Task: estimate the CCSD(T)//ωB97X-D3(BJ) result for the gas-phase reaction CH3CH2OH + cyclo[CH2SiH2CH2SiH2] → CH3CH2OSiH2CH2SiH2CH3 (second reactant: a molecular model of a carbosilane ring of two Si; surface modeled: a low-k organosilicate) (remark: not checked against measurements).
Answer: ΔH of reaction at 298 K -181.7 kJ mol⁻¹

Task: estimate the r²SCAN result for the oxygen-oxygen pair (O_i–O_i) in α-quartz silicon dioxide [P3221, no. 154] (charge +1, C1 but nearly C2 symmetry, atom: one of the defect's two O, with 1 O as neighbours).
Answer: largest eigenvalue of the on-site force-constant matrix (all other atoms held fixed) 86.6 eV/Å², intermediate principal value of the onsite force-constant tensor Φii (all other atoms clamped) 9.77 eV/Å² and on-site force constant along the softest direction (all other atoms fixed) 2.78 eV/Å²

Task: estimate the LDA on r2SCAN+rVV10 geometries result for a tetragonal P4mm PbTiO3(001) ferroelectric capacitor with Pt(001) electrodes under short-circuit boundary conditions (17 cation planes thick, ending in PbO, fcc Pt strained to fit the film, abrupt single-domain model, with La in place of all the outermost cations at its top interface) (remark: not checked against measurements; carriers spilled into the film in r2SCAN+rVV10, so barriers and fields reflect a pinned band edge, not the interface; a band edge is near the Fermi level in r2SCAN+rVV10, so carriers may spill into the film).
Answer: ΦBn(P↑) − ΦBn(P↓), averaged over both interfaces -0.84 eV

Task: estimate the PBEsol result for silicon atoms randomly occupying tungsten lattice sites in W (tungsten) [Im-3m, no. 229] (3.0 for every 100 atomic sites of the perfect crystal).
Answer: d_min(Si–Si) 2.87 Å, shortest Si–W distance 2.65 Å and d_min(W–W) 2.68 Å

Task: estimate the r2SCAN+rVV10 result for one CH4 molecule in BPSG (Si28B6P4O75 model, Si:B:P = 14:3:2) (static, min.-energy site, 1 cell, d(center–nearest atom) = 2.88 Å in pristine glass, min. contact d(H···O) = 2.61 Å) (remark: the glass is a bond-switching model).
Answer: harmonic wavenumber ν̃ of the highest-frequency guest mode in a rigid glass matrix 3160 1/cm, 2nd highest harmonic normal-mode frequency of the gas species with the glass network fixed 3150 1/cm, harmonic wavenumber ν̃ of the 3rd highest guest mode in a rigid glass matrix 3130 1/cm, 4th highest harmonic vibrational wavenumber of the guest in the rigid glass 3020 1/cm, 5th highest harmonic vibrational wavenumber of the guest in the rigid glass 1540 1/cm and 6th highest harmonic vibrational wavenumber of the guest in the rigid glass 1530 1/cm

Q: What does optB88-vdW//rev-vdW-DF2 give for the reaction O2* → 2 O* on Ru(0001) precovered with 1.3 dmbd per nm² (1.59 nm² cell, dmbd: 2,3-dimethylbutadiene) (remark: the same calculation in rev-vdW-DF2 missed its lab check on clean surfaces' barriers)?
A: The activation energy of the reverse reaction from the separately adsorbed products is 3.92 eV.

Task: estimate the r2SCAN + T-matrix and Boltzmann transport result for substitutional yttrium (Y_Si) in Si (silicon) (charge state -1, off-center Y, free-carrier scattering neglected, defect concentration 1×10²⁰ cm⁻³) (remark: this method missed its lab check on dopants that give free carriers; rough, as an atom is too loosely held to be harmonic).
Answer: phonon thermal conductivity at 200 K 47.5 W/m-K, phonon thermal conductivity at 400 K 33.4 W/m-K and phonon thermal conductivity at 600 K 26.5 W/m-K

Q: What does PBE0-D3(BJ)/SMD//B3LYP-D4 with no outer waters and a literature proton hydration energy give for H⁺ release from aqueous [Ru(C4H4O6)(H2O)4]⁺ with elimination of H2O to form dissolved [Ru(C4H3O6)(H2O)3] (ligand, in any protonation state: L-tartrate) (remark: the same calculation in ωB97M-V/SMD missed its lab check; the method's mean absolute error on like measurements is 4.1 log units)?
A: The −log Ka at 25 °C is -2.2.

Q: What does RPBE give for Th at the fcc Ir Σ5 (310)[001] symmetric tilt GB (one segregated atom for every 0.94 nm² of boundary) (remark: the same calculation in r2SCAN missed its lab check)?
A: The E_seg,min (from a bulk Ir substitutional site, negative if bound) is -3.61 eV.

Task: estimate the LAK on r2SCAN geometries result for an O atom (neighbours Ga at 1.91 Å (which has 4 O), In at 2.14 Å (5 O), Zn at 2.20 Å (3 O), In at 2.21 Å (4 O); 2.54 Å from the defect) at an O vacancy holding one H (charge +1; as H on metal; the missing O was bonded to 1 In, 1 Ga and 2 Zn; nearest metals Zn at 1.7 Å, Zn at 1.9 Å, Ga at 2.2 Å, In at 2.5 Å and Zn at 3.1 Å) in underdense amorphous InGaZnO4 of density 4.75 g/cm³ (remark: such values missed their lab check; a learned potential made the glass).
Answer: electric quadrupole coupling constant C_Q of the O-17 nucleus 1.96 MHz and asymmetry parameter of the nuclear quadrupole interaction 0.77

Task: estimate the transition-state theory on PBE0-D3(BJ) result for the gas-phase reaction ZrCl4 + NH3 → ZrCl3(NH2) + HCl (remark: not checked against measurements; the saddle lies below the separated products; the barrier from the reactants' complex may be much higher).
Answer: log10 of the pseudo-first-order rate constant in s⁻¹ at 100 Pa of co-reactant and 200 °C -4.1, log10 of the pseudo-first-order rate constant in s⁻¹ at 100 Pa of co-reactant and 300 °C -2.8 and log10 of the pseudo-first-order rate constant in s⁻¹ at 100 Pa of co-reactant and 400 °C -1.8

Task: estimate the r²SCAN result for the Mo_Cu–P_Cu defect pair in Cu (copper) [Fm-3m, no. 225] (supercell of 108 sites, pair distance 3.58 Å, ideal sites 3.57 Å apart, 4 shared host neighbours).
Answer: shortest P-Cu interatomic distance 2.52 Å and off-center displacement of P 0.02 Å

Q: What does r2SCAN-D4/SMD//B3LYP-D4 give for aqueous Ge-O scission with HCl as the etching species (GeCl3-OGeH3 cluster for GeO2) (3 additional explicit water molecules, 1 M preassociated etchant, associative pathway) (remark: this method missed its lab check; the change with temperature is unreliable)?
A: The log₁₀(k_TST/s⁻¹) per bond (80 °C, [preassociated etchant] = 1 M) is 2.2.

Task: estimate the LDA result for zinc and tantalum co-doped zinc blende AlN, 4.17 at.% Zn and 2.08 at.% Ta on the cation sublattice (cell and ions relaxed to zero stress, single Al45Zn2TaN48 SQS cell) (remark: not checked against measurements).
Answer: energy above the wurtzite phase 53.4 meV per formula unit

Task: estimate the ωB97M-V//ωB97X-D3(BJ) result for the gas-phase complex formed between MoO2Br2 and CH3OH prior to the addition step that gives MoO(CH3O)(OH)Br2 (multiplicity = 1) (remark: not checked against measurements).
Answer: enthalpy change from the free reactants at 298 K -47.0 kJ mol⁻¹

Task: estimate the r2SCAN-D4//ωB97X-D3(BJ) result for the gas-phase dissociative electron attachment e⁻ + SeCl(NMe2) → Se(NMe2)⁻ + Cl (remark: not checked against measurements).
Answer: thermodynamic energy threshold E_thr at 0 K 1.25 eV

Task: estimate the PBE0-D3(BJ)/SMD//B3LYP-D4 result for the aqueous cleavage of the Si-O bond of Si(OPO(OH)2)(OSiH3)2-OSiH3 (a cluster model of SiO2) by HF2⁻ (plus 3 explicit H2O, etchant conc. 1 M, proceeding associatively) (remark: this method missed its lab check).
Answer: relative Gibbs energy of the post-reaction complex (25 °C, separated reactants as zero) -15.6 kJ mol⁻¹

Task: estimate the optB88-vdW on rev-vdW-DF2 geometries result for an ordered monolayer of the thiol C4H10S (R-SH → RS* + H*, R = butyl, H* on a surface anion) on bare anatase TiO2(101) (2.58 molecules per nm², 1 per cell) (remark: not checked against measurements; protons moved, so the layer isn't quite the equation's product).
Answer: SAM formation energy per molecule vs the unfunctionalized surface and gas-phase precursor (negative if exothermic) -1.32 eV

Task: estimate the TASK on r2SCAN geometries result for heavily bismuth-doped 3C-SiC (F-43m, doping concentration 3.0×10²¹ cm⁻³, 6.25% C-site substitution) (periodic charge-neutral doping, pristine r2SCAN lattice constants, SOC not included) (remark: not checked against measurements).
Answer: energy shift of the bottom of the conduction band on doping, with the cores of the host atoms lined up -0.311 eV, band-unfolding weight of the CBM state 93 % and Bi character at the bottom of the conduction band 5.9 %

Task: estimate the PBEsol ΔSCF on HSE06 geometries result for a Ge atom (bonded to 2 Si at 2.36 to 2.38 Å, 1 Ge at 2.44 Å and 1 Sb at 2.63 Å; bonded to the added Sb; 1.8 Å into the Si0.75Ge0.25 from the Si0.75Ge0.25/SiO2 interface at the channel's lower face) at a Si dangling bond (backed by two Ge and one O) with Sb in place of the Si (charge 0; at the Si0.75Ge0.25/SiO2 interface at the channel's lower face) in a stack of HfO2/SiO2 on (001) Si0.75Ge0.25 coherently strained to silicon (remark: atoms' shifts narrowly missed their lab check; one small model of the interface; the alloy is an ordered stand-in).
Answer: Ge 2p core-level shift (CLS) referenced to the same atom in the defect-free cell 0.05 eV, initial-state contribution to the Ge 2p core-level shift relative to the same atom without the defect 0.10 eV and final-state component of the Ge 2p CLS vs. the same atom in the defect-free cell -0.05 eV

Q: What does PBE0-D3(BJ)/SMD//B3LYP-D4 give for the aqueous cleavage of the Si-O bond of Si(OSiH3)F2-OSiH3 (a cluster model of SiO2) by HCl (3 further explicit waters, etchant at 1 mol/L, its parts already together, associative path) (remark: this method missed its lab check)?
A: The relative Gibbs energy of the post-reaction complex (25 °C, separated reactants as zero) is 69.1 kJ mol⁻¹.

Task: estimate the optB88-vdW//r2SCAN+rVV10 result for MoOCl4 adsorbed on a full inhibitor layer of butanethiol (bound by BuSH → C4H9S* + ½ H2; 5.9 per nm²), less one molecule per cell, on clean (110) surface of molybdenum (simulation cell cross-section 1.54 nm²) (remark: not checked against measurements; its electronic state is in doubt; the inhibitors move aside, over an unknown barrier).
Answer: E_ads of the molecule (negative = bound) -4.39 eV

Task: estimate the rev-vdW-DF2 on r2SCAN+rVV10 geometries result for one H2 molecule in amorphous-phase GeS2 (energetically preferred site in one glass model, centered 3.36 Å from the nearest atom of the unperturbed network, closest approach H–S at 3.13 Å) (remark: not checked against measurements; a learned potential made the glass).
Answer: solution energy (relative to the free gas, negative if bound) -0.12 eV

Task: estimate the HSE06 (partly with r2SCAN force constants) + T-matrix and Boltzmann transport result for Rh on In's site in bixbyite In2O3 [Ia-3] (S6-symmetric In site, neutral, 1e20 defects/cm³) (remark: the same calculation in r2SCAN missed its lab check).
Answer: κph at 300 K for a 20 nm phonon-boundary scattering length 3.67 W/m-K, κph at 300 K for a 100 nm phonon-boundary scattering length 6.05 W/m-K and κph at 300 K for a 1000 nm phonon-boundary scattering length 10.0 W/m-K